{"formula": "single Ru atom adsorbed on a suspended 2H-MoS2 monolayer", "xc": "rev-vdW-DF2", "stable charge state at midgap Fermi level [e]": 0.00}